the sodium niobium osmium oxide Na2NbOsO6 [No. 148] was studied in GGA-PBE (remark: doubtful: it includes the strain energy of another functional's geometry), where its formation energy equals -1.82 eV atom⁻¹.
TaFeO2Se2 [No. 10] (uniaxial strain ε = +1.5% along [001]) was studied in AM05, where its density of states N(E) averaged over approximately E_F ± 0.4 eV equals 0.523 states/eV per atom and its maximum local spin moment equals 3.129 Bohr magnetons.
SnSi4C5 [I-4] was studied in PET-OMat-S (machine-learned potential), where its minimum optical phonon frequency ω_min at the Γ point (imaginary modes negative) equals 222.9 1/cm.
PbTiO2S [P4/mmm] was studied in GGA-PBE (remark: doubtful: the gap is so narrow that the bands may be inverted), where its electron effective mass equals 0.60 m_0.
Sc5InN6 [P2/m] (+0.8% biaxial strain in the (001) plane) was studied in WC, where its reciprocal of the direction-averaged inverse hole effective mass equals 0.420 m_0.
Within GGA-PBEsol, CdZn3S3Se [Pm] (+0.5% biaxial strain in the (001) plane) (remark: without LO-TO splitting) is found to have a highest phonon wavenumber at q = 0 (without LO–TO splitting) of 327 1/cm.
Mo4SSeTe6 [Pm] was studied in r2SCAN+rVV10, where its computed minimum direct band gap equals 0.917 eV.
Within LDA, AgCo2Sn intermetallic [No. 216] is found to have a density of states N(E) averaged over approximately E_F ± 0.2 eV of 1.548 states/eV per atom, a Fermi-surface average of v_F of 2.005 10⁵ m/s, a DOS spin polarization near E_F of -72.29 % and a maximum local spin moment of 1.530 Bohr magnetons.
Within GGA-PBE, the magnesium cadmium tin oxide MgCdSn2O6 [No. 146] is found to have a reciprocal of the direction-averaged inverse hole effective mass of 2.323 m_0.
the indium gallium arsenide In2GaAs3 [No. 156] was studied in LDA (remark: doubtful: it includes the strain energy of another functional's geometry), where its formation energy equals -0.22 eV atom⁻¹.
Within vdW-DF-cx, HfSiC2 [No. 160] is found to have a formation energy of -0.07 eV atom⁻¹.
K2P4S7 [No. 15] was studied in WC, where its electron effective mass equals 1.03 m_0.
Within LDA, CaMoS2Cl [I-4m2] (-1.5% uniaxial strain along [100]) is found to have a V/N of 22.6 Å³ per atom.
CuPt-ordered InGaAs2 [R3m] (-0.5% biaxial strain in the (0001) plane) was studied in PET-OMAD-S (machine-learned potential), where its E(ε) − E(0) equals 0.525 meV/atom and its direction-averaged in-plane stress σ_ip (positive for tension) equals -0.634 GPa.
ZrSi5N8 [No. 6] was studied in LDA, where its mean Zr-site bond distance (CN = 4) equals 1.980 Å.
Within EAM (force field), TaMoCo6 intermetallic [No. 123] ((001)-plane biaxial strain: +4.5%, cell clamped out of plane) is found to have an E(ε) − E(0) of 54.97 meV/atom and a direction-averaged in-plane stress σ_ip (positive for tension) of 14.43 GPa.